HSE06+D3(BJ) run on SnTaVS6 (P312) finished: largest local magnetic moment (spin contribution) = 1.704 μ_B